Computed values

[transition-state theory with Eckart tunneling on ωB97M-V//ωB97X-D3(BJ)] the gas-phase protolysis WH(CH3O)Cp2 + CH3OH → W(CH3O)2Cp2 + H2 (remark: this method missed its lab check on rates): log10 of the high-pressure-limit rate constant (cm³ molecule⁻¹ s⁻¹) at 100 °C = -42.5, log10 of the high-pressure-limit rate constant (cm³ molecule⁻¹ s⁻¹) at 200 °C = -36.5, log10 of the high-pressure-limit rate constant (cm³ molecule⁻¹ s⁻¹) at 300 °C = -32.6, log10 of the high-pressure-limit rate constant (cm³ molecule⁻¹ s⁻¹) at 400 °C = -29.7
[r2SCAN+rVV10//rev-vdW-DF2] CH3O_ads → HCHO_ads + H_ads on aluminum-terminated NiAl(100) (remark: not checked against measurements): ΔrE for separately adsorbed species = -0.10 eV